{"formula": "(011)-oriented MnP-type rhodium monoarsenide surface", "xc": "r2SCAN+rVV10", "work function Φ [eV]": 4.94}
{"formula": "hexagonal TiGe2 (titanium digermanide)", "sg": "P6222", "case": "(10-11) surface", "xc": "r²SCAN", "work function Φ [eV]": 4.53}
{"formula": "(101)-oriented orthorhombic HfNbGe surface", "sg": "Pnma", "xc": "r²SCAN", "work function Φ [eV]": 4.00}
{"formula": "AlB2-type NbB2", "sg": "P6/mmm", "case": "(10-11) surface", "xc": "LDA", "work function Φ [eV]": 4.68, "experiment": "NbB2 (P6/mmm): work function 3.65 eV (thermionic emission)"}